{"formula": "HgBe7Te8", "sg": "P-42m", "xc": "r2SCAN", "density ρ [g cm⁻³]": 5.54, "atomisation energy per atom [eV/atom]": 3.23}
{"formula": "cubic TiSi15C16", "sg": "I-43m", "xc": "r2SCAN", "total magnetic moment per atom [μB per atom]": 0.00}
{"formula": "rhombohedral InLiSe", "sg": "R-3m", "xc": "r2SCAN+rVV10", "compression modulus [GPa]": 35}
{"formula": "Ag2HgSnTe2Se2", "sg": "C2", "case": "(110) surface", "xc": "r2SCAN+rVV10", "γ_surf [J/m²]": 0.37}
{"formula": "(001) tetragonal LaSr4AsSe4 surface", "sg": "I4/mmm", "xc": "r2SCAN+rVV10", "γ_surf [J/m²]": 0.52}
{"formula": "rhombohedral V4C3N", "sg": "R-3m", "xc": "r2SCAN", "formation energy [eV/atom]": -0.67}
{"formula": "orthorhombic Th3Si4", "sg": "Immm", "xc": "r2SCAN", "density ρ [g cm⁻³]": 8.47, "atomisation energy per atom [eV/atom]": 5.90, "density of states at the Fermi energy [per eV per atom]": 0.59}
{"formula": "(011) monoclinic V2BeO4 surface", "sg": "P21/c", "xc": "r2SCAN+U", "γ_surf [J/m²]": 1.71}
{"formula": "rhombohedral AlScMg2O5", "sg": "R3m", "xc": "G0W0 from r2SCAN", "calculated G0W0 band gap [eV]": 6.58}
{"formula": "LaAlN2", "sg": "I-42d", "xc": "HSE06", "formation energy [eV/atom]": -1.27}
{"formula": "tetragonal YCa4O4N", "sg": "I4/m", "xc": "r2SCAN", "formation energy [eV/atom]": -2.92}
{"formula": "Bi2MgTe4", "sg": "C2/m", "case": "(101) surface", "xc": "r2SCAN+rVV10", "γ_surf [J/m²]": 0.42}